First-principles data

At the r2SCAN+SOC level, Zr3Ni2Pd2Sb4 (zirconium nickel palladium antimonide) [Pm] (remark: The undoped crystal's own electrons and holes change the coefficient by 10 μV/K or more up to 10²¹ per cm³ at 300 K, up to 10²¹ at 600 K and up to 10²¹ at 900 K, and the second set's often at heavier doping and lower temperature too. Those values, of which some even have their sign reversed, hang on the overlap, and on giving electrons and holes the same relaxation time. HSE06 gives these bands no gap) shows a σ/τ (undoped, best-conducting axis, 300 K) of 50 ×10¹⁸ per Ω m s, a σ/τ (undoped, best-conducting axis, 600 K) of 53 ×10¹⁸ per Ω m s, a σ/τ (undoped, best-conducting axis, 900 K) of 56 ×10¹⁸ per Ω m s, a σ2/τ (undoped, 300 K) of 35 ×10¹⁸ per Ω m s, a σ2/τ (undoped, 600 K) of 34 ×10¹⁸ per Ω m s and a σ2/τ (undoped, 900 K) of 33 ×10¹⁸ per Ω m s.

According to HSE06+SOC, mobile holes (h⁺) in lanthanum oxyorthosilicate (La2SiO5) [P21/c] (remark: The holes are so heavy that they may hop rather than move in bands, which the calculation assumes) has a thermoelectric power (TEP) at 900 K with doping of 1e+18 per cubic centimetre of 863 μV/K, a thermoelectric power (TEP) at 900 K with doping of 1e+19 per cubic centimetre of 664 μV/K, a thermoelectric power (TEP) at 900 K with doping of 1e+20 per cubic centimetre of 466 μV/K and a thermoelectric power (TEP) at 900 K with doping of 1e+21 per cubic centimetre of 266 μV/K.

At the r2SCAN level, strontium germanate (SrGeO3) [C2/c] shows a Sr RMS displacement per axis at 0 K of 0.043 Å, a Ge RMS displacement per axis at 0 K of 0.037 Å and an O RMS displacement per axis at 0 K of 0.062 Å.

At the r2SCAN+SOC level, tantalum dioxide (TaO2) [I41/a] (remark: The undoped crystal's own electrons and holes change the coefficient by 10 μV/K or more up to 10¹⁸ per cm³ at 300 K, up to 10²⁰ at 600 K and up to 10²⁰ at 900 K, and the second set's often at heavier doping and lower temperature too. Those values, of which some even have their sign reversed, hang on the gap, and on giving electrons and holes the same relaxation time. r2SCAN usually makes a gap too narrow. HSE06 gives these bands a gap of 1.07 eV) shows an intrinsic Seebeck coefficient at 300 K with DOS scattering of -645 μV/K, an intrinsic Seebeck coefficient at 600 K with DOS scattering of -344 μV/K and an intrinsic Seebeck coefficient at 900 K with DOS scattering of -251 μV/K.

According to HSE06+SOC, n-type carriers in LiCaN (lithium calcium nitride) [Pnma] has a thermoelectric power (TEP) at 600 K with doping of 1e+18 per cubic centimetre of -433 μV/K, a thermoelectric power (TEP) at 600 K with doping of 1e+19 per cubic centimetre of -241 μV/K and a thermoelectric power (TEP) at 600 K with doping of 1e+20 per cubic centimetre of -86 μV/K.

According to r2SCAN+rVV10, PtSnF6 [C2/m] has a mean onsite force constant of the platinum atoms of 412 N/m, a mean onsite force constant of the tin atoms of 544 N/m and a mean onsite force constant of the fluorine atoms of 163 N/m.

At the r2SCAN level, LiErGe (lithium erbium germanide) [P-62m] shows a Li RMS displacement per axis at 0 K of 0.083 Å, an Er RMS displacement per axis at 0 K of 0.034 Å and a Ge RMS displacement per axis at 0 K of 0.041 Å.

According to r2SCAN+U and HSE06, TiV3O8 (titanium vanadium oxide) [Cc] has a 46 component of the elastic stiffness tensor in Voigt notation of 4.6 GPa.